Simulation summary

CoPtNiSi6 in No. 156
functional: MACE-MPA-0 (machine-learned potential)
ΔH$_f$: -0.4 eV per atom

trigonal ZnGeF$_6$ in #163
functional: LDA
remark: doubtful: it includes the strain energy of another functional's geometry
ΔH$_f$: -2.6 eV per atom

tetragonal scandium tin tantalum oxide (ScSn$_2$TaO$_6$) in #123
functional: PBEsol
ΔH$_f$: -2.3 eV per atom

MgY2Se4 in I-4
functional: r2SCAN
ΔH$_f$: -1.7 eV per atom

tetragonal LaCeNi$_2$Bi$_2$ intermetallic in #115
functional: r2SCAN
remark: doubtful: it includes the strain energy of another functional's geometry
ΔH$_f$: -0.7 eV per atom

SrLaF5 in P4/mmm
functional: LDA
remark: doubtful: it includes the strain energy of another functional's geometry
ΔH$_f$: -4.2 eV per atom

trigonal barium strontium iron oxide (Ba$_3$SrFe$_2$O$_9$) in #164
functional: TM
remark: doubtful: it includes the strain energy of another functional's geometry
ΔH$_f$: -2.2 eV per atom

Zr2PdSi2 in P4/mbm
functional: SOGGA
ΔH$_f$: -1.1 eV per atom

monoclinic calcium sodium iodide (CaNa$_2$I$_4$) in #12
functional: PBEsol
ΔH$_f$: -1.5 eV per atom

rhombohedral Y$_2$TeS in #160
functional: r2SCAN
ΔH$_f$: -2.0 eV per atom

Ba2HfS4 in Pbam
functional: mBEEF
remark: doubtful: it includes the strain energy of another functional's geometry
ΔH$_f$: -2.1 eV per atom

tetragonal PtAuNiGa intermetallic in #129
functional: PBEsol
ΔH$_f$: -0.3 eV per atom

Sc2AuAl in P4/mmm
functional: HSE06
ΔH$_f$: -0.7 eV per atom

orthorhombic ScTiNi intermetallic in #62
functional: LDA
ΔH$_f$: -0.4 eV per atom

rhombohedral yttrium scandium indium nitride (YScIn$_2$N$_4$) in #160
functional: SevenNet-l3i5 (machine-learned potential)
ΔH$_f$: -0.8 eV per atom

Al3B4Sb5As2 in Imm2
functional: PBEsol
ΔH$_f$: 0.3 eV per atom